Calculated properties

formula, case, method, remark, result
single interstitial Nb atom in a-TaC, "geometry-optimized from the largest cavities, site average", RPBE on r2SCAN geometries, "the same calculation in r2SCAN missed its lab check; a learned potential made the glass; an estimate, as the glass settled further at some sites; the glass settled further at some sites; other atoms move most in some hops; single hops understate the barrier to diffusion", "solution energy at the saddle point of the lowest-barrier hop, relative to bulk Nb 0.83 eV"
single interstitial Hf atom in a-Ta50Si20N30, "geometry-optimized from the largest cavities, site average", PBEsol on r2SCAN geometries, "the same calculation in r2SCAN missed its lab check; a learned potential made the glass; other atoms move most in some hops; an estimate, as the glass settled further at some sites; a lower path may be missing; single hops understate the barrier to diffusion", "solution energy at the saddle point of the lowest-barrier hop, relative to bulk Hf 2.01 eV"